Computed values

We ran HISS on N_O in a-InGaZnO₄ (O site, original bond lengths 1.84 Å (Ga), 1.96 Å (Zn), 2.19 Å (In)) (remark: a learned potential made the glass; not checked against measurements, and a related check on crystals missed; one site in one model; includes a lasting rearrangement of the glass) and found that its ΔE for filling V_O with ½N₂ (q = 0 → -1, EF = E_CBM, negative if favorable) is -0.51 eV and its ΔE for filling V_O with ½N₂ (q = +2 → -1, EF = E_CBM, negative if favorable) is -0.29 eV.

When the etch step (*O)3Si(OH) + HF(g) → (*O)2SiF(OH) + *OH (HF breaking the Si-O back bond, with a neighbouring group of the surface as the proton's relay) on a-SiO₂ with a free-OH surface coverage of 1.4 groups/nm² (at the silicon atom originally bound to oxygen at 1.62, 1.64, 1.64 and 1.66 Å, with the 1.64 Å bond being cleaved, 1.45 nm² slab model) is calculated with r²SCAN+rVV10 (remark: one patch of a glass that a learned potential made; one site of one small amorphous model; other bonds change too; the product has a lower form; the surface is metastable, as it has a lower form), the calculated thin-slab band gap including surface states with the products adsorbed is 5.64 eV.